At the r2SCAN level, Gd2NF3 (C2/m) shows a cell volume per atom of 14.4 Å^3/atom.

According to r2SCAN+U, Ni5(SeO3)4Cl2 (P-1) has an avg. Bader vol. (Ni) of 9.3 Å³, an avg. Bader vol. (Se) of 17.2 Å³, an avg. Bader vol. (Cl) of 27.6 Å³ and an avg. Bader vol. (O) of 13.3 Å³.

At the r2SCAN level, rhombohedral Ti<sub>2</sub>Fe<sub>3</sub>As<sub>2</sub> (#160) shows an energy above the ground-state hull of 227 meV atom⁻¹, a cohesive energy of the solid of 4.54 eV per atom and a density ρ of 7.63 g/cm3.

According to r2SCAN, triclinic Hg<sub>2</sub>TcF<sub>6</sub> (#2) has an electron effective mass m* of 0.76 m0.

At the r2SCAN level, Cu2HgSnTeS3 (Cm) shows a shear modulus of 22.8 GPa, a Young modulus of 61.0 GPa, a Poisson's ratio (μ) of 0.34, a density ρ of 5.95 g/cm3, a bulk modulus under hydrostatic loading of 63.3 GPa and a universal anisotropy of 0.85.

According to r2SCAN+rVV10, monoclinic Sr<sub>6</sub>SbAs<sub>2</sub>I<sub>3</sub> (#12) has an EFG tensor eigenvalue V<sub>zz</sub> for Sb of 5.14 ×10²¹ V/m², an EFG asymmetry (Sb) of 0.01, an absolute value of eQV_zz/h at the antimony nucleus of 67.5 MHz, a highest zero-field quadrupole resonance frequency of the Sb nuclei of 20.3 MHz, an EFG tensor eigenvalue V<sub>zz</sub> for As of 3.77 ×10²¹ V/m² and an EFG asymmetry (As) of 0.01.

According to r2SCAN, TbGa2 (P6/mmm) has an unscreened plasma frequency of 4.84 eV, a root-mean-square Fermi velocity of 7.14 ×10⁵ m/s, a product of resistivity and mean free path of 15.5 ×10⁻¹⁶ Ω m², a minimum unscreened plasma frequency of 4.29 eV, a max. plasma freq. of 5.10 eV and a ρλ product along the best axis of 14.4 ×10⁻¹⁶ Ω m².

According to HSE06, trigonal CdSb<sub>2</sub> (#164) has a calculated band gap E<sub>g</sub> of 0.00 eV.

At the r2SCAN level, tetragonal Hf<sub>4</sub>AgIn<sub>5</sub> (#123) shows a L* value of 77, a CIELAB a* of 2, a CIE 1976 b* coordinate of 1 and a chroma in the CIE L*a*b* colour space of 2.

At the r2SCAN+U+rVV10 level, trigonal TlMnPuBr<sub>6</sub> (#163) shows a ΔE to next VB (same spin) of 0.00 eV and an absolute VBM↑–VBM↓ separation of 0.68 eV.

At the r2SCAN level, monoclinic PdSiSb (#14) shows a n(Pd 4d) per atom summed over filled states of 9.2, a band center ε_4d − E<sub>F</sub> of occupied Pd states of -4.42 eV, a n(Si 3p) per atom summed over filled states of 2.6, a band center ε_3p − E<sub>F</sub> of occupied Si states of -3.58 eV, a n(Sb 5s) per atom summed over filled states of 1.7 and a band center ε_5s − E<sub>F</sub> of occupied Sb states of -9.45 eV.

According to r2SCAN, tetragonal Ba<sub>2</sub>Zn<sub>3</sub>Sn<sub>4</sub>Ge (#115) has a shear modulus of 23.7 GPa, a Young modulus of 61.3 GPa, a Poisson's ratio (μ) of 0.29, a density ρ of 6.45 g/cm3, a bulk modulus under hydrostatic loading of 49.8 GPa and a universal anisotropy of 1.0.

At the r2SCAN+rVV10 level, recoil-free γ-ray resonance absorption by tin-119 in monoclinic SnC<sub>2</sub>O<sub>4</sub> (tin oxalate) (#15) shows an isomer shift (IS) at the Sn site relative to CaSnO<sub>3</sub> or SnO<sub>2</sub> of 3.59 mm/s, a quadrupole splitting ΔE<sub>Q</sub> of Sn of 1.88 mm/s, an EFG tensor eigenvalue V<sub>zz</sub> for Sn of -22.3 ×10²¹ V/m² and an EFG asymmetry (Sn) of 0.35.

At the r2SCAN level, tetragonal Mg<sub>2</sub>HfZrRh<sub>4</sub> (#123) shows an elastic modulus c<sub>11</sub> of 267 GPa, an elastic modulus c<sub>12</sub> of 115 GPa, an elastic modulus c<sub>13</sub> of 120 GPa, an elastic modulus c<sub>33</sub> of 261 GPa, an elastic modulus c<sub>44</sub> of 76.0 GPa and an elastic modulus c<sub>66</sub> of 74.9 GPa.

According to r2SCAN, TaNi4Ag (F-43m) has a DOS at E<sub>F</sub> with SOC of 0.63 per eV per atom.

According to r2SCAN, tetragonal EuMnRhGe<sub>2</sub> (#119) has a net spin moment of 0.00 μB/atom.

According to r2SCAN+SOC, tetragonal TaFe<sub>2</sub>Pd (#123) has a MAE/V of 6.45 MJ/m³, an E<sub>MAE</sub> of 1.1 meV per magnetic atom, a magnetic anisotropy field H<sub>K</sub> of 26 T, a magnetic hardness parameter of 4.63, a BH_max limit of 75 kJ/m³ and a spin-only saturation magnetization μ₀M_s of 0.61 T.

At the r2SCAN+rVV10 level, rhombohedral KTmTe<sub>2</sub> (#166) shows a cell volume per atom of 34.0 Å^3/atom.

At the r2SCAN level, tetragonal NbCrPt<sub>2</sub> (#123) shows a cell volume per atom of 15.2 Å^3/atom.

At the r2SCAN level, monoclinic Mg<sub>2</sub>ZrNb<sub>3</sub>N<sub>6</sub> (#12) shows a ρλ product along the least favorable axis of 31.1 ×10⁻¹⁶ Ω m².

At the r2SCAN+rVV10 level, recoil-free γ-ray resonance absorption by antimony-121 in rhombohedral Ca<sub>2</sub>SbAt (#166) shows a Sb Mössbauer shift δ (w.r.t. InSb) of 1.64 mm/s, a quadrupolar coupling constant at the Sb nucleus of -1.97 mm/s, an EFG tensor eigenvalue V<sub>zz</sub> for Sb of 4.49 ×10²¹ V/m² and an EFG asymmetry (Sb) of 0.00.

According to r2SCAN, trigonal CaAg<sub>2</sub>Se<sub>2</sub> (#164) has an elastic modulus c<sub>11</sub> of 90.0 GPa, an elastic modulus c<sub>12</sub> of 43.5 GPa, an elastic modulus c<sub>13</sub> of 39.7 GPa, an elastic modulus c<sub>33</sub> of 87.7 GPa, an elastic modulus c<sub>44</sub> of 25.8 GPa and an elastic modulus c<sub>14</sub> of 6.2 GPa.

At the r2SCAN level, triclinic Ag<sub>2</sub>Au<sub>5</sub>Ge<sub>2</sub> (#2) shows an EFG tensor eigenvalue V<sub>zz</sub> for Ag of -3.82 ×10²¹ V/m², an EFG asymmetry (Ag) of 0.27, an EFG tensor eigenvalue V<sub>zz</sub> for Ge of -3.97 ×10²¹ V/m², an EFG asymmetry (Ge) of 0.75, an absolute value of eQV_zz/h at the germanium nucleus of 18.8 MHz and a highest zero-field quadrupole resonance frequency of the Ge nuclei of 2.99 MHz.

According to r2SCAN, tetragonal YMg<sub>9</sub>Zn<sub>2</sub> (#141) has a width of the hyperbolic region of 0.00 eV and a ⟨ε<sub>2</sub>^inter⟩ (800–2500 nm) of 72.